BaNbSbO₆ (P312, #149) by DFT-r2SCAN => bulk modulus B 92 GPa